First-principles data

- H–Si(100)(2×1) with one Si–H bond per dimer atom, surface Si atom (bonded to 4 Si, and to Cu of the adsorbate; 1.2 Å below the adsorbate-free surface's top heavy atom) beside the adsorbed product of the step Si-H* + Cu(hfac)2 → Si-Cu(hfac)* + Hhfac, coverage 0.85 per nm²: HSE06 ΔSCF on r²SCAN+rVV10 geometries (remark: its lab check passed, but had no case like this; the product may have lower forms) Si 2p3/2 binding energy (referenced to the vacuum level of the adsorbate-free surface, calibrated to one measured line) 104.22 eV, Si 2p3/2 chemical shift referenced to the substrate's own Si 2p3/2 line 0.31 eV
- clean (0001) surface of β-Si3N4, surface Si atom (bonded to 3 N, and to O of the adsorbate; 0.3 Å below the adsorbate-free surface's top heavy atom; Si-N 1.70 to 1.78 Å, Si-adsorbate O 1.71 Å) beside intact adsorbed hexafluoroacetylacetone (enol), coverage 0.67 per nm²: r²SCAN ΔSCF on r²SCAN+rVV10 geometries (remark: its lab check passed, but had no case like this; the surface is metastable, as it has a lower form; at best metastable, as a reacted form is lower) Si 2p3/2 binding energy (referenced to the vacuum level of the adsorbate-free surface, calibrated to one measured line) 107.97 eV, Si 2p3/2 chemical shift referenced to the substrate's own Si 2p3/2 line 1.16 eV, Si 2p3/2 XPS shift due to initial-state effects, measured from the substrate's own peak 1.05 eV, final-state (screening) contribution to the Si 2p3/2 binding energy shift from the substrate line 0.11 eV